tetragonal AlGaAs2(112) [zincblende (110)]/hexagonal WSe2(0001) junction by r²SCAN+rVV10 with HSE06 band edges => valence-band offset (AlGaAs2 minus WSe2) -0.371 eV, conduction-band offset (AlGaAs2 minus WSe2) -0.0362 eV